DFT results

DFT-r2SCAN run on YSc2Ru [P4/mmm] finished: plasma energy = 3.27 eV, root mean square (RMS) electron velocity on the Fermi surface = 3.08 ×10⁵ m/s, ρ_0 × λ = 15.1 ×10⁻¹⁶ Ω m², minimum plasma frequency = 2.96 eV, Drude plasma energy (maximum over directions) = 3.82 eV, electrical resistivity times electron mean free path (ρ·λ) for transport along the best axis = 12.6 ×10⁻¹⁶ Ω m²
r2SCAN+rVV10 run on Y₈GeP₃Te₃ [R-3m] finished: plasma energy = 2.85 eV, root mean square (RMS) electron velocity on the Fermi surface = 4.47 ×10⁵ m/s, ρ_0 × λ = 29.4 ×10⁻¹⁶ Ω m², minimum plasma frequency = 1.99 eV, Drude plasma energy (maximum over directions) = 3.19 eV, electrical resistivity times electron mean free path (ρ·λ) for transport along the best axis = 23.9 ×10⁻¹⁶ Ω m²
DFT-r2SCAN run on YAuGa intermetallic [P-6m2] finished: plasma energy = 3.90 eV, root mean square (RMS) electron velocity on the Fermi surface = 6.40 ×10⁵ m/s, ρ_0 × λ = 22.3 ×10⁻¹⁶ Ω m², minimum plasma frequency = 3.74 eV, Drude plasma energy (maximum over directions) = 4.20 eV, electrical resistivity times electron mean free path (ρ·λ) for transport along the best axis = 16.6 ×10⁻¹⁶ Ω m²
DFT-r2SCAN run on La₅Au₂Sn intermetallic [I4/mcm] finished: plasma energy = 2.12 eV, root mean square (RMS) electron velocity on the Fermi surface = 2.55 ×10⁵ m/s, ρ_0 × λ = 30.6 ×10⁻¹⁶ Ω m², minimum plasma frequency = 1.87 eV, Drude plasma energy (maximum over directions) = 2.23 eV, electrical resistivity times electron mean free path (ρ·λ) for transport along the best axis = 28.4 ×10⁻¹⁶ Ω m²
DFT-r2SCAN run on Hf2AgAu [Pmma] finished: plasma energy = 3.76 eV, root mean square (RMS) electron velocity on the Fermi surface = 4.56 ×10⁵ m/s, ρ_0 × λ = 17.4 ×10⁻¹⁶ Ω m², minimum plasma frequency = 3.03 eV, Drude plasma energy (maximum over directions) = 4.27 eV, electrical resistivity times electron mean free path (ρ·λ) for transport along the best axis = 13.9 ×10⁻¹⁶ Ω m²
r2SCAN+rVV10 run on TiBi₄ intermetallic [Ibam] finished: plasma energy = 3.52 eV, root mean square (RMS) electron velocity on the Fermi surface = 5.01 ×10⁵ m/s, ρ_0 × λ = 21.6 ×10⁻¹⁶ Ω m², minimum plasma frequency = 3.11 eV, Drude plasma energy (maximum over directions) = 3.88 eV, electrical resistivity times electron mean free path (ρ·λ) for transport along the best axis = 17.6 ×10⁻¹⁶ Ω m²
DFT-r2SCAN run on Ru2ZnP [Cmcm] finished: plasma energy = 4.12 eV, root mean square (RMS) electron velocity on the Fermi surface = 4.53 ×10⁵ m/s, ρ_0 × λ = 14.3 ×10⁻¹⁶ Ω m², minimum plasma frequency = 3.38 eV, Drude plasma energy (maximum over directions) = 5.10 eV, electrical resistivity times electron mean free path (ρ·λ) for transport along the best axis = 9.68 ×10⁻¹⁶ Ω m²
DFT-r2SCAN run on Ti2FeNiIr2Ga2 [P-4m2] finished: plasma energy = 3.59 eV, root mean square (RMS) electron velocity on the Fermi surface = 3.87 ×10⁵ m/s, ρ_0 × λ = 15.3 ×10⁻¹⁶ Ω m², minimum plasma frequency = 2.64 eV, Drude plasma energy (maximum over directions) = 3.98 eV, electrical resistivity times electron mean free path (ρ·λ) for transport along the best axis = 13.0 ×10⁻¹⁶ Ω m²
DFT-r2SCAN run on marcasite-type MnSb₂ [Pnnm] finished: plasma energy = 3.34 eV, root mean square (RMS) electron velocity on the Fermi surface = 5.38 ×10⁵ m/s, ρ_0 × λ = 25.2 ×10⁻¹⁶ Ω m², minimum plasma frequency = 2.29 eV, Drude plasma energy (maximum over directions) = 4.51 eV, electrical resistivity times electron mean free path (ρ·λ) for transport along the best axis = 15.3 ×10⁻¹⁶ Ω m²
DFT-r2SCAN run on Ni₃In₄ intermetallic [C2/m] finished: plasma energy = 5.41 eV, root mean square (RMS) electron velocity on the Fermi surface = 6.43 ×10⁵ m/s, ρ_0 × λ = 11.3 ×10⁻¹⁶ Ω m², minimum plasma frequency = 4.64 eV, Drude plasma energy (maximum over directions) = 6.31 eV, electrical resistivity times electron mean free path (ρ·λ) for transport along the best axis = 8.83 ×10⁻¹⁶ Ω m²
DFT-r2SCAN run on ScPtAl₅ intermetallic [P4/mmm] finished: plasma energy = 5.14 eV, root mean square (RMS) electron velocity on the Fermi surface = 7.63 ×10⁵ m/s, ρ_0 × λ = 15.0 ×10⁻¹⁶ Ω m², minimum plasma frequency = 3.85 eV, Drude plasma energy (maximum over directions) = 5.67 eV, electrical resistivity times electron mean free path (ρ·λ) for transport along the best axis = 12.4 ×10⁻¹⁶ Ω m²
r2SCAN+rVV10 run on Sc₄BiSb₂Te [P2/m] finished: plasma energy = 3.42 eV, root mean square (RMS) electron velocity on the Fermi surface = 6.18 ×10⁵ m/s, ρ_0 × λ = 26.2 ×10⁻¹⁶ Ω m², minimum plasma frequency = 3.37 eV, Drude plasma energy (maximum over directions) = 3.47 eV, electrical resistivity times electron mean free path (ρ·λ) for transport along the best axis = 25.6 ×10⁻¹⁶ Ω m²
DFT-r2SCAN run on Mg₂CoNiGe₂ (magnesium cobalt nickel germanide) [Ibam] finished: plasma energy = 3.57 eV, root mean square (RMS) electron velocity on the Fermi surface = 4.27 ×10⁵ m/s, ρ_0 × λ = 17.5 ×10⁻¹⁶ Ω m², minimum plasma frequency = 3.50 eV, Drude plasma energy (maximum over directions) = 3.64 eV, electrical resistivity times electron mean free path (ρ·λ) for transport along the best axis = 16.9 ×10⁻¹⁶ Ω m²
DFT-r2SCAN run on Mg₅Zn₂In intermetallic [I4/mcm] finished: plasma energy = 5.65 eV, root mean square (RMS) electron velocity on the Fermi surface = 8.17 ×10⁵ m/s, ρ_0 × λ = 13.5 ×10⁻¹⁶ Ω m², minimum plasma frequency = 5.53 eV, Drude plasma energy (maximum over directions) = 5.88 eV, electrical resistivity times electron mean free path (ρ·λ) for transport along the best axis = 13.2 ×10⁻¹⁶ Ω m²
DFT-r2SCAN run on V2CrRu [P4/mmm] finished: plasma energy = 4.50 eV, root mean square (RMS) electron velocity on the Fermi surface = 4.25 ×10⁵ m/s, ρ_0 × λ = 12.1 ×10⁻¹⁶ Ω m², minimum plasma frequency = 4.06 eV, Drude plasma energy (maximum over directions) = 4.71 eV, electrical resistivity times electron mean free path (ρ·λ) for transport along the best axis = 11.1 ×10⁻¹⁶ Ω m²
DFT-r2SCAN run on Eu2Mo3O10(SeO3)2·H2O [P21/m] finished: plasma energy = 0.20 eV, root mean square (RMS) electron velocity on the Fermi surface = 0.42 ×10⁵ m/s, ρ_0 × λ = 710 ×10⁻¹⁶ Ω m², minimum plasma frequency = 0.07 eV, Drude plasma energy (maximum over directions) = 0.24 eV, electrical resistivity times electron mean free path (ρ·λ) for transport along the best axis = 528 ×10⁻¹⁶ Ω m²
DFT-r2SCAN run on Zr₂RuGa₃ intermetallic [P6₃/mmc] finished: plasma energy = 2.40 eV, root mean square (RMS) electron velocity on the Fermi surface = 2.59 ×10⁵ m/s, ρ_0 × λ = 25.5 ×10⁻¹⁶ Ω m², minimum plasma frequency = 1.91 eV, Drude plasma energy (maximum over directions) = 3.14 eV, electrical resistivity times electron mean free path (ρ·λ) for transport along the best axis = 18.0 ×10⁻¹⁶ Ω m²
DFT-r2SCAN run on RuZnGe4 [I4/mcm] finished: plasma energy = 2.81 eV, root mean square (RMS) electron velocity on the Fermi surface = 6.61 ×10⁵ m/s, ρ_0 × λ = 45.4 ×10⁻¹⁶ Ω m², minimum plasma frequency = 1.68 eV, Drude plasma energy (maximum over directions) = 4.25 eV, electrical resistivity times electron mean free path (ρ·λ) for transport along the best axis = 21.5 ×10⁻¹⁶ Ω m²
DFT-r2SCAN run on Y₄Co₃C₅ (yttrium cobalt carbide) [C2/m] finished: plasma energy = 1.87 eV, root mean square (RMS) electron velocity on the Fermi surface = 2.44 ×10⁵ m/s, ρ_0 × λ = 39.0 ×10⁻¹⁶ Ω m², minimum plasma frequency = 1.42 eV, Drude plasma energy (maximum over directions) = 2.47 eV, electrical resistivity times electron mean free path (ρ·λ) for transport along the best axis = 26.6 ×10⁻¹⁶ Ω m²
DFT-r2SCAN run on Co₃NiN (cobalt nickel nitride) [Pm-3m] finished: plasma energy = 3.48 eV, root mean square (RMS) electron velocity on the Fermi surface = 2.17 ×10⁵ m/s, ρ_0 × λ = 10.2 ×10⁻¹⁶ Ω m², transport spin polarization = -12 %
DFT-r2SCAN run on LaFeGe₃ (lanthanum iron germanide) [I4mm] finished: plasma energy = 3.32 eV, root mean square (RMS) electron velocity on the Fermi surface = 5.01 ×10⁵ m/s, ρ_0 × λ = 24.2 ×10⁻¹⁶ Ω m², minimum plasma frequency = 3.31 eV, Drude plasma energy (maximum over directions) = 3.32 eV, electrical resistivity times electron mean free path (ρ·λ) for transport along the best axis = 23.2 ×10⁻¹⁶ Ω m²
DFT-r2SCAN run on MgCuSi [P4/nmm] finished: plasma energy = 6.17 eV, root mean square (RMS) electron velocity on the Fermi surface = 8.98 ×10⁵ m/s, ρ_0 × λ = 12.0 ×10⁻¹⁶ Ω m², minimum plasma frequency = 4.85 eV, Drude plasma energy (maximum over directions) = 6.73 eV, electrical resistivity times electron mean free path (ρ·λ) for transport along the best axis = 10.3 ×10⁻¹⁶ Ω m²
DFT-r2SCAN run on CoPd₇ intermetallic [Fm-3m] finished: plasma energy = 6.30 eV, root mean square (RMS) electron velocity on the Fermi surface = 4.78 ×10⁵ m/s, ρ_0 × λ = 7.45 ×10⁻¹⁶ Ω m², transport spin polarization = 5 %
DFT-r2SCAN run on Pd₆Au₅Ge (palladium gold germanide) [Immm] finished: plasma energy = 4.91 eV, root mean square (RMS) electron velocity on the Fermi surface = 7.62 ×10⁵ m/s, ρ_0 × λ = 16.3 ×10⁻¹⁶ Ω m², minimum plasma frequency = 4.68 eV, Drude plasma energy (maximum over directions) = 5.21 eV, electrical resistivity times electron mean free path (ρ·λ) for transport along the best axis = 14.1 ×10⁻¹⁶ Ω m²
DFT-r2SCAN run on Y12ScIn3 [P4/mmm] finished: plasma energy = 1.82 eV, root mean square (RMS) electron velocity on the Fermi surface = 2.20 ×10⁵ m/s, ρ_0 × λ = 36.3 ×10⁻¹⁶ Ω m², minimum plasma frequency = 1.44 eV, Drude plasma energy (maximum over directions) = 1.98 eV, electrical resistivity times electron mean free path (ρ·λ) for transport along the best axis = 30.1 ×10⁻¹⁶ Ω m²
DFT-r2SCAN run on ThIr₃B₂ (thorium iridium boride) [P6/mmm] finished: plasma energy = 4.89 eV, root mean square (RMS) electron velocity on the Fermi surface = 6.54 ×10⁵ m/s, ρ_0 × λ = 14.0 ×10⁻¹⁶ Ω m², minimum plasma frequency = 2.81 eV, Drude plasma energy (maximum over directions) = 7.48 eV, electrical resistivity times electron mean free path (ρ·λ) for transport along the best axis = 6.19 ×10⁻¹⁶ Ω m²
DFT-r2SCAN run on SrPt [Pnma] finished: plasma energy = 0.79 eV, root mean square (RMS) electron velocity on the Fermi surface = 2.81 ×10⁵ m/s, ρ_0 × λ = 263 ×10⁻¹⁶ Ω m², minimum plasma frequency = 0.76 eV, Drude plasma energy (maximum over directions) = 0.81 eV, electrical resistivity times electron mean free path (ρ·λ) for transport along the best axis = 208 ×10⁻¹⁶ Ω m²
DFT-r2SCAN run on Ti5Ta2Al2 [C2/m] finished: plasma energy = 1.84 eV, root mean square (RMS) electron velocity on the Fermi surface = 1.70 ×10⁵ m/s, ρ_0 × λ = 27.4 ×10⁻¹⁶ Ω m², minimum plasma frequency = 1.47 eV, Drude plasma energy (maximum over directions) = 2.23 eV, electrical resistivity times electron mean free path (ρ·λ) for transport along the best axis = 19.5 ×10⁻¹⁶ Ω m²
DFT-r2SCAN run on Fe₅CoGa₂ intermetallic [Pbam] finished: plasma energy = 3.98 eV, root mean square (RMS) electron velocity on the Fermi surface = 4.44 ×10⁵ m/s, ρ_0 × λ = 15.9 ×10⁻¹⁶ Ω m², minimum plasma frequency = 3.89 eV, Drude plasma energy (maximum over directions) = 4.04 eV, electrical resistivity times electron mean free path (ρ·λ) for transport along the best axis = 14.3 ×10⁻¹⁶ Ω m²
r2SCAN+rVV10 run on SnTaS4 [C2/m] finished: plasma energy = 3.03 eV, root mean square (RMS) electron velocity on the Fermi surface = 4.13 ×10⁵ m/s, ρ_0 × λ = 25.4 ×10⁻¹⁶ Ω m², minimum plasma frequency = 0.96 eV, Drude plasma energy (maximum over directions) = 3.74 eV, electrical resistivity times electron mean free path (ρ·λ) for transport along the best axis = 16.5 ×10⁻¹⁶ Ω m²
DFT-r2SCAN run on KNiUS₄ (potassium nickel uranium sulfide) [P2₁/m] finished: plasma energy = 0.39 eV, root mean square (RMS) electron velocity on the Fermi surface = 0.92 ×10⁵ m/s, ρ_0 × λ = 342 ×10⁻¹⁶ Ω m², minimum plasma frequency = 0.03 eV, Drude plasma energy (maximum over directions) = 0.51 eV, electrical resistivity times electron mean free path (ρ·λ) for transport along the best axis = 175 ×10⁻¹⁶ Ω m²
DFT-r2SCAN run on Ir₃PtCu₂B₃ (iridium platinum copper boride) [Amm2] finished: plasma energy = 4.62 eV, root mean square (RMS) electron velocity on the Fermi surface = 6.35 ×10⁵ m/s, ρ_0 × λ = 15.5 ×10⁻¹⁶ Ω m², minimum plasma frequency = 3.64 eV, Drude plasma energy (maximum over directions) = 5.05 eV, electrical resistivity times electron mean free path (ρ·λ) for transport along the best axis = 12.2 ×10⁻¹⁶ Ω m²